[r²SCAN] NaAuCdSiS2Se2 (P1): conduction-band effective mass = 0.30 m_e